## PdZnF6 (space group R-3), (11-20) surface, 5.0 Å film
WC results
specific surface energy: 0.75 J m⁻²